DFT results

At the GGA-PBEsol level, the band of the umbrella of CH3 bonded to Si (3 modes per cell) at the reacting site after the step S-H* + SiMe3(NMe2) → S-SiMe3* + HNMe2 on SH/H-terminated Ge(100)-(2×1) (one of each per dimer, all SH on the same side of the dimer row) (1.3 nm² surface cell) (remark: not checked against measurements; the product may have lower forms; rough, from few k-points) shows an infrared band strength per cell, summed over the two in-plane axes of 94 km/mol.
At the r2SCAN meta-GGA level, one additional He atom incorporated in an amorphous Ta2N matrix (in one cell, at the most stable site, with nearby atoms N 2.24, Ta 2.25, N 2.42, N 2.45, N 2.50, Ta 2.81 Å away, without zero-point energy) (remark: not checked against measurements; a cell of the glass isn't fully settled; a learned potential made the glass) shows a dissolution energy at the most stable site per atom, from He gas of 1.23 eV.
At the r2SCAN on HSE06 geometries level, the selenium–selenium complex (Se_Si–Se_Si) in diamond cubic silicon (charge +1, spin 1/2, about D3d symmetry, nucleus: Si with 4 Si at 2.35 to 2.37 Å, 2.35 Å from the atom with the most spin, mean of 12 alike) (remark: probably depends on the cell's size; sensitive to the k-mesh) shows a local spin population from Voronoi analysis of 0.008 electrons.
According to HISS, Y on Hf's site next to a vacancy of O in monoclinic HfO2 in P21/c (on the O site with 3 Hf neighbours at a mean 2.08 Å, net spin 1 μB at charge 0 and 0 μB at charge -1) (remark: such values missed their lab check) has a classical (Franck-Condon) emission energy for radiative electron capture at charge 0 of 0.42 eV and a Franck-Condon photoionization energy for electron release from charge -1 of 2.40 eV.
According to r2SCAN meta-GGA, an ordered alloy with Ga on 1 of 16 W sites in W in Im-3m (neutral W15Ga cell of symmetry Pm-3m, in tension along [100], other stresses relaxed) has a lateral strain ε_lat normal to the plane containing the load axis and [010] at 1% longitudinal tensile strain of -0.3 %, a lateral strain ε_lat normal to the plane containing the load axis and [010] at 2.5% longitudinal tensile strain of -0.7 %, a lateral strain ε_lat normal to the plane containing the load axis and [010] at 5% longitudinal tensile strain of -1.4 %, a lateral strain ε_lat normal to the plane containing the load axis and [010] at 7.5% longitudinal tensile strain of -2.2 %, a lateral strain ε_lat normal to the plane containing the load axis and [010] at 10% longitudinal tensile strain of -3.0 % and a lateral strain ε_lat normal to the plane containing the load axis and [010] at 12.5% longitudinal tensile strain of -3.9 %.
According to HSE06-D3(BJ)//r2SCAN+rVV10, the reaction Ga(NMe2)3* → Ga vacancy + Ga(NMe2)3(g) at a top Ga atom (originally bonded to 6 F) on GaF3 (01-12) facet at its site of sixfold coordination (2.01 nm² supercell) (remark: not checked against measurements; a state may be metastable) has an E_des of the etch product of 4.83 eV.
According to LAK on r2SCAN geometries, an O atom (bonded to 1 In and 3 Ga; to 1 In and 2 Ga without the defect; 3.49 Å from the defect) at an O vacancy (charge +2; the missing O was bonded to 2 In and 2 Ga; nearest metals Ga at 2.3 Å, In at 2.3 Å, Ga at 2.4 Å, In at 2.6 Å and Ga at 3.4 Å) in a-InGaO (In:Ga = 3:1) (remark: such values missed their lab check; a learned potential made the glass; includes a lasting rearrangement of the glass) has a C_Q(¹⁷O) of 3.14 MHz.
At the r2SCAN meta-GGA level, Hf on Y's site next to interstitial O in cubic Y2O3 in Ia-3 (charge +1, C1 symmetry, local vibrational mode: the only one, mainly a stretch of O-O) (remark: its lab check passed, but had no case like this) shows an isotopic shift in harmonic frequency when the defect's ¹⁶O is replaced by ¹⁸O of -24.0 cm-1 and a ν_harm(¹⁸O) − ν_harm(¹⁶O) for substitution of one oxygen atom 1.48 Å from the O of the defect of -26.7 cm-1.
According to r2SCAN+rVV10//rev-vdW-DF2, Cu(dmap) adsorbed on Al/Cu-terminated θ-CuAl2(101) (dmap: 1-dimethylamino-2-propoxide) (remark: the same calculation in rev-vdW-DF2 missed its lab check) has a formation energy referenced to solid Cu and gas-phase CH4, H2O, NH3 and H2 of 2.82 eV.
At the optB88-vdW//rev-vdW-DF2 level, the cleavage reaction N2H4(a) → 2 NH2(a) on the PF3-covered Rh(111) facet (3.0 PF3 per square nanometre) (supercell area of 1.01 nm²) (remark: not checked against measurements) shows a reaction energy at infinite separation of the adsorbed species of -1.18 eV.
According to PBEsol on r2SCAN geometries, Li on Ta's site in Ta in Im-3m (remark: not checked against measurements) has a solution energy of Li relative to bulk Li of 1.69 eV.
At the r2SCAN meta-GGA level, interstitial N at the coincidence interface of tetragonal MoSi2(110) with TiN(001) (one solute per 1.06 nm² of interface, lattice-matched at 6:12 surface cells with a 1.7° twist, mismatch strain of 2.7% and -3.8% taken up by TiN) (remark: this method missed its lab check; an idealized interface, with no sites tried inside the TiN) shows a ΔW_sep per solute atom (Rice-Wang), solute on the TiN fracture surface, negative for embrittlement of 1.97 eV and a change in work of separation per unit area, solute on the TiN fracture surface of 0.30 J/m².
At the LDA on r2SCAN+rVV10 geometries level, a free-standing (001) film of 6 cation layers cut from monoclinic (P21/c) HfO2 (2×1 cell, bare, doped with 1 Nb for Hf and 1 N for O per 53 Å² cell, dopants in the second cation layer) (remark: not checked against measurements) shows a ΔE_sol for host + monoclinic NbON → Nb-doped host + monoclinic HfO2 of 0.535 eV per Nb and a doping-induced change in the vacuum level difference (dopant-side surface minus opposite surface) of -0.14 eV.
According to r2SCAN+rVV10, one N2 molecule in amorphous Ga2O3 (at one cell's bottleneck, in a ring of 5 Ga and 5 O atoms, centred 1.44 Å from the nearest atom of the undisturbed glass, closest contact N to Ga 2.26 Å) (remark: a learned potential made the glass; bonds of the glass change; for the intact gas, which may also react with the glass; a lower path may be missing) has a length of the jump through the saddle point of 4.4 Å, a max net atomic shift over the hop (glass atoms only) of 0.9 Å, a single-hop migration barrier from the shallower site (coarser settings) of 1.72 eV and a barrier height of that single hop above the lower of its two minima, at coarser numerical settings of 1.83 eV.
At the DD-PBE0 on HSE06 geometries level, the iron–sulfur complex (Fe_Ga–S_N) in wurtzite gallium(III) nitride (charge 0, spin 2, about Cs symmetry, nucleus: Fe with 3 N at 1.97 to 2.05 Å and 1 S at 2.29 Å, part of the defect and with the most spin) shows a local spin population from Voronoi analysis of 3.531 electrons.
At the r2SCAN+rVV10 on rescaled r2SCAN geometries level, interstitial S in MoN in Pnma (S takes a site of N and pushes that atom out, under 1 bar of S2, if no compound forms) (remark: not checked against measurements; the defect's cell may have distorted, which slightly raises its energy; the small cell strains the interstitial, raising its energy) shows a log₁₀ solubility of S (S/host atomic ratio) at 100 °C of -51.2, a log₁₀ solubility of S (S/host atomic ratio) at 400 °C of -30.6 and a log₁₀ solubility of S (S/host atomic ratio) at 800 °C of -21.0.
According to rev-vdW-DF2, RuCp2 adsorbed on Ru(10-15) precovered with 8.9 CO per nm² (1.69 nm² cell) (remark: an adsorbate's ring lies on the surface, and has nearly left its metal) has a shortest Ru_ads–Ru_surf distance of 2.52 Å, a minimum adsorbate–surface C–Ru distance of 2.17 Å, a maximum Ru-C bond length within the adsorbate of 2.30 Å, a Ru–H bond length in the adsorbate of 2.00 Å and a longest C–C bond in the adsorbed species of 1.48 Å.
According to HISS, Cl_O in amorphous In-Ga-Zn-O (In:Ga:Zn = 1:3:2) (at an O site with original bond lengths of 1.84 and 1.85 Å (Ga–O) and 1.99 Å (Zn–O)) (remark: a learned potential made the glass; not checked against measurements; one site in one model) has a Fermi level, counted upwards from the conduction band minimum, at which the ion takes two electrons and parts into a neutral O vacancy and a distant ion (charge +1) of -0.25 eV.
According to PBE0-D3(BJ)/SMD//B3LYP-D4, the aqueous cleavage of the Si-Si bond of SiH(OH)-Si on an edge of a ten-atom cage cut from silicon and capped with H, as on a (100) face (a cluster model of silicon) by water (helped by NH3) (3 further explicit waters, etchant at 1 mol/L, direct path with no adduct) (remark: this method missed its lab check; the change with temperature is unreliable) has a per-bond log10 TST rate (rate in s⁻¹) for 1 M etchant at T = 80 °C of 5.1.
At the HISS level, an O-Al2 dangling bond near the amorphous-Al2O3/monolayer-MoS2 heterointerface (1.7 Å into the amorphous Al2O3 from interface 1, total charge 0, reaction: O-H + H′2 → O-H′ + HH′) (remark: one path at one site in one model; an end point may not be fully relaxed; not checked against measurements) shows an energy of the transition state with respect to a lone neutral passivated site and a free H2 molecule of 1.40 eV and a relative energy of the final state (zero = neutral passivated site alone + H2 gas) of 0.13 eV.
According to r2SCAN on HSE06 geometries, the gallium–gallium complex (Ga_Mg–Ga_Mg) in periclase (magnesia) (charge +1, spin 1/2, about C2v symmetry, nucleus: O with 1 Ga at 2.07 Å and 5 Mg at 2.09 to 2.13 Å, 2.07 Å from the atom with the most spin, mean of 2 alike) (remark: this charge is never the stable one; in a test radical the isotropic part was over 25% off the all-electron value) has a ¹⁷O hyperfine coupling (Axx + Ayy + Azz)/3 of -113 MHz and an anisotropic ¹⁷O hyperfine coupling constant b (A∥ = a + 2b) of -9.35 MHz.
At the GGA-PBEsol level, F diffusion along the Σ3 (110) twist grain boundary in bcc Mo (remark: the same calculation in r2SCAN missed its lab check) shows an energy change on segregation from the lowest-energy site in bulk Mo (negative if energetically favourable) of -0.69 eV.
At the rev-vdW-DF2 level, NiCl2* → NiCl* + Cl* on Si-terminated NiSi2(111) with 15.6 Si/nm² preadsorbed (supercell area of 1.15 nm²) (remark: this method missed its lab check on clean surfaces' barriers; an adsorbed state may be short-lived; it may split as it lands) shows a transition-state energy relative to the adsorbed reactant of 0.03 eV.
According to PBEsol ΔSCF on r2SCAN geometries, the phosphorus–titanium complex (P_Si–Ti_Si) in 4H-silicon carbide (4H polytype, charge +1, on the Si site with 4 C at 1.88 to 1.89 Å, atom: Ti with 4 C at 1.99 to 2.05 Å, part of the defect) (remark: such values missed their lab check, which had only other elements) has a Ti 2p XPS chemical shift vs. Ti on the Si site (q = 0) of 0.45 eV.